First-principles data

adsorbed Ru(CO)$_2$ on the Ru/Si-terminated (110) surface of CsCl-type RuSi
functional: RPBE//rev-vdW-DF2
remark: the same calculation in rev-vdW-DF2 missed its lab check
formation energy taking Ru(s), CH$_4$(g), H$_2$O(g) and H$_2$(g) as the reference states: 3.70 eV

gas-phase dissociative electron attachment e⁻ + Te(OMe) → Te + OCH3⁻
functional: ωB97M-V//ωB97X-D3(BJ)
remark: not checked against measurements
0 K thermochemical threshold energy: 0.61 eV

amorphous InGaZnO$_4$, O atom (neighbours Ga at 1.85 Å (which has 4 O), Zn at 1.89 Å (3 O), Zn at 1.98 Å (4 O); 3.93 Å from the defect) at an O vacancy (charge +2; the missing O was bonded to 2 Ga and 1 Zn; nearest metals Zn at 1.8 Å, Ga at 2.2 Å, Ga at 2.3 Å, Zn at 2.9 Å and Zn at 3.4 Å)
functional: LAK ΔSCF on r²SCAN geometries
remark: not checked against measurements; a learned potential made the glass; without the cell's charged background, about 0.2 eV higher per unit of positive charge
oxygen 1s core-level binding energy minus its mean value in the film without defects: 0.43 eV

splitting of chemisorbed SiH$_2$I into adsorbed SiHI and a hydrogen adatom on Si-terminated NbSi$_2$(10$\bar{1}$2)
functional: harmonic transition-state theory on RPBE//rev-vdW-DF2
remark: further bonds break past the saddle
log10 of the site-normalized backward rate constant in s⁻¹ at unit coverages, 300 °C: 9.9

monoclinic HfO2 (P21/c), Pd on Hf's site, net spin 0 μB at charge 0 and 1 μB at charge -1
functional: DFT-r2SCAN
remark: this method missed its lab check
charge-state transition level (0/−) referenced to the VBM: 1.79 eV
charge-state transition level (0/−) under the CBM: 2.80 eV

gas-phase reaction e + MnO$_2$F → MnOF + O⁺ + 2e
functional: PBE0-D3(BJ)//ωB97X-D3(BJ)
remark: not checked against measurements; a ground state's spin is unsure
0 K thermochemical threshold energy: 17.16 eV

the reaction SiClF3* → SiF3* + Cl* on Si-terminated hexagonal MoSi2(10-11)
functional: harmonic transition-state theory on RPBE//rev-vdW-DF2
log10 of the site-normalized backward rate constant in s⁻¹ at unit coverages, 300 °C: 2.1
log10 γ at 300 °C, γ = reaction probability per gas-surface collision: -13.4

bare TiN(100), reaction Mo(PhEt)2 → Mo(PhEt)* + PhEt* (Mo(PhEt)2 = bis(ethylbenzene)molybdenum) at a full inhibitor layer of aniline (bound by aniline → C6H6N* + ½ H2; 4.5 per nm²), 1.78 nm² cell, gas at 10 Pa
functional: transition-state theory on optB88-vdW//r²SCAN+rVV10
remark: not checked against measurements; a surface atom is drawn up, over an unknown barrier; from a constrained structure, not a true saddle; its electronic state is in doubt; with estimated vibrations
log10 of the forward rate constant from the adsorbed state (s⁻¹) at 250 °C: -39.7

amorphous In-Ga-Zn-O (In:Ga:Zn = 2:1:1), O atom (bonded to 3 In and 1 Zn at 2.03 to 2.38 Å), defect-free, melt-quenched sample 2
functional: DFT-r2SCAN
remark: such values missed their lab check; a learned potential made the glass
¹⁷O quadrupole coupling constant (C_Q): 1.96 MHz
asymmetry η$_Q$ of the quadrupole coupling tensor: 0.16

isolated neutral Li–I atom pair, lowest electronic state found, relative to the separated-atom limit
functional: scalar-relativistic CCSD(T)
remark: not checked against measurements
pair potential V(r) at r = 1.5 Å: 4.170 eV
pair potential V(r) at r = 1.6 Å: 1.642 eV
pair potential V(r) at r = 1.8 Å: -1.478 eV
pair potential V(r) at r = 2 Å: -2.975 eV

otherwise Cl-terminated Si(001)-(2×1), reaction Si4H10(g) → Si2H5* + Si2H5* (dissociative adsorption) at the two atoms of one dimer (bare Si and bare Si), 2.36 nm² surface cell
functional: HSE06-D3(BJ)//r²SCAN+rVV10
remark: r2SCAN+rVV10 missed its lab check on barriers; a lower path may exist
E$_a$ from the adsorbed state: 0.77 eV
TS energy vs. separated reactants: -0.39 eV
activation energy for the back reaction: 2.59 eV
overall kinetic barrier (largest cumulative energy climb between any state and a later one): 0.77 eV

α-alumina (R$\bar{3}$c), N at the O position adjacent to an O vacancy (NO–VO), ground-state configuration in each charge state
functional: DFT-r2SCAN
remark: not checked against measurements
V$_{rel}$ (q = 0): 2.6 Å³

amorphous hydrogenated silicon-rich nitride (SiN:H) with 13 atomic percent hydrogen (simulation cell Si$_{52}$N$_{56}$H$_{16}$), reaction Si-N + H2 → Si-H + H-N of one molecule with one Si-N bond, at the transition state for one representative 1.75 Å Si–N bond, attacked Si coordinated by 4 N, leaving N by 3 Si at 125° and 127° to that bond
functional: r²SCAN+rVV10
remark: the glass is a bond-switching model; other bonds change too; the highest of 2 saddles; a higher saddle may lie on the way
imaginary-mode wavenumber with the rest of the host held rigid: 583 cm-1
Si–N distance for the scissile bond (attacked to departing atom): 1.87 angstrom
d(Si–H) between the attacked atom and the attacking atom from the molecule: 2.99 angstrom
H–H separation between the attacking and transferring atoms of the molecule: 1.12 angstrom
distance between the leaving N and the transferred H: 1.21 angstrom

parallel bilayer of BN midway between Ab Bc and Ab Ca stacking, at 0.5 GPa vertical pressure, sites listed from the bottom up, capitals for anions
functional: optB86b-vdW
remark: not checked against measurements; sensitive to the choice of valence shells
energy (enthalpy) relative to Ab Bc stacking: 5.07 meV per unit cell
interlayer gap Δz between the interfacial atomic planes: 3.260 angstrom

gas-phase reaction [ZnH(OMe)]2 → 2 ZnH(OMe)
functional: CCSD(T)//PBE0-D3(BJ)
remark: not checked against measurements
ΔH$_{diss}$(298 K): 185.3 kJ mol⁻¹

amorphous In-Ga-Zn oxide (In:Ga:Zn = 10:1:1), O atom (neighbours Ga at 1.87 Å (which has 4 O), In at 2.09 Å (5 O), In at 2.10 Å (4 O); 2.35 Å from the defect) at an O vacancy (charge 0; the missing O was bonded to 3 In; nearest metals In at 1.7 Å, In at 2.1 Å, In at 2.1 Å, In at 3.1 Å and In at 3.6 Å), 1 eV broadening, energy scale calibrated to ZnO's measured peak
functional: LAK with a full core hole on r²SCAN geometries
remark: such values missed their lab check; a learned potential made the glass
rising-edge energy at 0.25 Mb in the O K-edge absorption spectrum: 531.20 eV
center of gravity of the O K-edge absorption from 528 to 548 eV: 538.55 eV
position of the only O K-edge absorption peak: 534.3 eV

the gas-phase oxidative addition Ni(CO)3 + NH3 → NiH(NH2)(CO)3
functional: r²SCAN-D4//ωB97X-D3(BJ)
remark: the same calculation in ωB97M-V missed its lab check on transition metals' reaction enthalpies; a species has a lower, rearranged form
ΔH of reaction at 298 K: 131.8 kJ mol⁻¹

the reaction SiN* → N* + Si* on Ir(211)
functional: RPBE//rev-vdW-DF2
remark: not checked against measurements
Δ$_r$E for separately adsorbed species: -0.68 eV

strontium titanate (Pm$\bar{3}$m), cubic perovskite structure, in tension along [111], other stresses relaxed
functional: DFT-r2SCAN
remark: in r2SCAN the structure is unstable, or nearly so, even before it's strained; run without spin, though a magnetic state lies lower at the highest stress
transverse strain ε_[1$\bar{1}$0] under an applied tensile strain of 15%: -2.8 %
transverse strain ε_[1$\bar{1}$0] under an applied tensile strain of 17.5%: -3.2 %
transverse strain ε_[1$\bar{1}$0] under an applied tensile strain of 20%: -3.5 %
transverse strain ε_[1$\bar{1}$0] under an applied tensile strain of 22.5%: -3.8 %
transverse strain ε_[1$\bar{1}$0] under an applied tensile strain of 25%: -4.0 %
transverse strain ε_[1$\bar{1}$0] under an applied tensile strain of 27.5%: -4.2 %

amorphous SiO2 with 4.1 F per nm², surface Si atom (bonded to 4 O, and to N of the adsorbate; 3.0 Å below the adsorbate-free surface's top heavy atom) beside intact adsorbed imidazole, coverage 0.69 per nm²
functional: PBEsol ΔSCF on r²SCAN+rVV10 geometries
remark: its lab check passed, but had no case like this; one small patch, and a learned potential made the glass; the surface is metastable, as it has a lower form
Si 2p3/2 XPS binding energy referred to the vacuum level of the surface before adsorption and calibrated to a single measured peak: 108.96 eV
Si 2p3/2 CLS relative to the substrate component: -0.29 eV

the gas-phase reaction CoF2 → CoF + F
functional: RPBE//PBE0-D3(BJ)
molar reaction enthalpy at 298 K: 503.0 kJ mol⁻¹

otherwise H-covered GaN(0001), reaction AlCl3(g) + NH2* → NH(AlCl2)* + HCl(g) (exchange with a surface group; the two bonds swap partners) at a surface Ga atom, H on three top atoms in four, a neighbouring Ga bears H, 1.05 nm² cell
functional: ωB97M-V//r²SCAN+rVV10
remark: not checked against measurements; the surface rearranged as it relaxed
adsorption energy of the reactant before it reacts (negative values mean binding): -2.78 eV
overall reaction energy, from separated reactants to separated products: -0.51 eV
ΔE$_{rxn}$ from the separated reactants to the adsorbed products, prior to desorption: -0.75 eV
desorption energy E$_{des}$ (gaseous product): 0.25 eV

an isolated pair of neutral Be and Rh atoms, lowest electronic state found, positive if the Rh end is positive
functional: scalar-relativistic r²SCAN
dipole at 0.4 Å internuclear separation: -0.49 D
dipole at 0.45 Å internuclear separation: -0.60 D
dipole at 0.5 Å internuclear separation: -0.70 D
dipole at 0.6 Å internuclear separation: -0.99 D
dipole at 0.7 Å internuclear separation: -1.60 D
dipole at 0.8 Å internuclear separation: -2.38 D

the gas-phase reaction SiMe(NMe2)3 + H2O → SiMe(NMe2)2(OH) + HNMe2
functional: ωB97M-V//PBE0-D3(BJ)
remark: not checked against measurements; the barrier from the reactants' complex may be much higher
single-step enthalpy barrier at 298 K from separated reactants: 89.9 kJ mol⁻¹
ΔG‡ (298 K, 1 bar), one step, relative to separated reactants: 141 kJ mol⁻¹
ΔG‡ (500 K, 1 bar), one step, relative to separated reactants: 174 kJ mol⁻¹
ΔG‡ (700 K, 1 bar), one step, relative to separated reactants: 206 kJ mol⁻¹

rock salt GaN with Zn on 8.33% of the cation sites and Nb on 4.17% of the cation sites, stress-free, one quasi-random Ga42Zn4Nb2N48 cell
functional: r²SCAN+rVV10
mean net Bader charge of Ga: 1.75 e
mean net Bader charge of Nb: 2.50 e
mean net Bader charge of Zn: 1.22 e
mean net Bader charge of N: -1.74 e

clean Mo(110), reaction TiCl4 → TiCl3* + Cl* (dissociative adsorption), 1.12 nm² surface cell
functional: r²SCAN+rVV10
remark: not checked against measurements
adsorption energy of the reactant before it reacts (negative values mean binding): -3.96 eV
ΔE$_{rxn}$ from the separated reactants to the product, at the most favourable site found: -3.95 eV

amorphous Si3N4 with 4.3 NH2 and 4.3 NH per nm², reaction N-H* + SnCl4 → N-SnCl3* + HCl, 1.16 nm² cell, gas at 10 Pa
functional: transition-state theory on ωB97M-V//r²SCAN+rVV10
remark: r2SCAN+rVV10 missed its lab check on sticking probabilities; its edge-sharing tetrahedra may be unusually reactive; one patch of a glass that a learned potential made; the saddle may be that of another motion; the slab has a lower form
log10 of the site-normalised net rate (s⁻¹) at 150 °C, parallel reactions not considered: 3.8
log10 of the site-normalised net rate (s⁻¹) at 250 °C, parallel reactions not considered: 4.1
log10 of the site-normalised net rate (s⁻¹) at 350 °C, parallel reactions not considered: 4.1
log10 of the site-normalised net rate (s⁻¹) at 450 °C, parallel reactions not considered: 4.0

gas-phase reaction BiH2(OtBu) → BiH2 + OtBu
functional: a collision-limit estimate on PBE0-D3(BJ)
remark: not checked against measurements
log10 of an upper bound on the high-pressure rate constant in s⁻¹ at 200 °C: -5.7
log10 of an upper bound on the high-pressure rate constant in s⁻¹ at 300 °C: -1.5
log10 of an upper bound on the high-pressure rate constant in s⁻¹ at 400 °C: 1.4

HZO (Pc), Zr vacancy (VZr), total magnetization (μB): 1 for q = -3, 0 for q = -4, metastable minimum for q = -4
functional: DFT-HSE06
remark: one charge is never the lowest (negative U); such values missed their lab check
reorganization energy in charge state -3, from the optimized geometry of charge state -4: 1.37 eV
Huang–Rhys factor S for relaxation in charge state -3 from the geometry of charge state -4: 38
ħΩ (charge -3, -3/-4 configuration coordinate): 31 meV
reorganization energy in charge state -4, from the optimized geometry of charge state -3: 1.71 eV
Huang–Rhys factor S for relaxation in charge state -4 from the geometry of charge state -3: 46
ħΩ (charge -4, -3/-4 configuration coordinate): 33 meV

hexagonal lanthanum oxide, C interstitial ($\mathrm{C_{i}}$), at the energy minimum of the migration path
functional: DFT-r2SCAN
remark: a rival form or path lies close; not checked against measurements
ΔV$_{rel}$ (q = -2, E$_F$ = E$_V$): 19.5 Å³
ΔV$_{rel}$ (q = -2, E$_F$ = E$_C$): 18.9 Å³

gas-phase reaction AlH2(NH2) → AlH + NH3
functional: transition-state theory on ωB97M(2)//PBE0-D3(BJ)
remark: not checked against measurements; the program warned about an electronic state
log10 k∞ (s⁻¹) at 200 °C: -20.3
log10 k∞ (s⁻¹) at 300 °C: -14.4
log10 k∞ (s⁻¹) at 400 °C: -10.2

regular Si-O bond near the interface of monoclinic HfO2(001) on amorphous SiO2, 0.6 Å into the amorphous SiO2 from interface 1, total charge 0, reaction: Si-O + H2 → Si-H + H-O
functional: RPBE
remark: one path at one site in one model; the bonds that change differ from those named; may include a change elsewhere in the stack; more than one step, with one saddle converged; not checked against measurements
energy of the transition state with respect to the neutral site plus free H$_2$: 2.66 eV